compound	space group	system	theory	calculated direct band gap [eV]
Ga$_{5}$Sb$_{3}$Se$_{3}$	Pmm2, no. 25	on the lattice of Al5Sb3Se3	PBE0	1.374